According to DFT (r2SCAN), a (10-1)-oriented Cs2H2SiP4O14 surface in P-1, #2 (terminated by H (out of HP), with O, Cs, O, P (out of HP) and O beneath) has a γ_surf of 0.2 J m⁻².
At the r²SCAN+rVV10 level, the (0001) face of potassium cadmium arsenide (KCd4As3) in R-3m, #166 (terminated by half a layer of K, with As beneath) shows a γ_surf of 0.5 J m⁻².
At the DFT (r2SCAN) level, the (11-1) face of sodium palladium fluoride (Na2PdF4) in P21/c, #14 (F-terminated, with F and F beneath) shows a γ_surf of 0.3 J m⁻².
At the DFT (r2SCAN) level, the (100) face of Y-Sc-In compound Y5ScIn6 in Immm, #71 (Y5ScIn6-terminated, with Y5ScIn6 beneath) shows a γ_surf of 0.9 J m⁻².